Computed values

[revTPSS] tetragonal BeLiNaGeSe4 in I-4, no. 82, uniaxial strain ε = +0.5% along [001]: computed band gap = 2.20 eV
[PBEsol] Co3Ga in Pm-3m, +2% biaxial strain in the (001) plane: orbital moment of the most magnetic element = 0.084 μB, energy relative to the unstrained cell = 2.024 meV/atom, mean in-plane stress, positive in tension = 1.149 GPa
[MACE-MPA-0+D3(BJ) (machine-learned potential)] monoclinic NbLi3S2Se2 in Cc, no. 9 (remark: doubtful: a label or description may not fit the structure that was computed): energy relative to the Cmm2 order = 1.237 meV/atom
[PBEsol] orthorhombic Hg4CdSe3STe in C2221, no. 20, (010) in-plane biaxial strain of +2%: volume = 29.3 Å³ per atom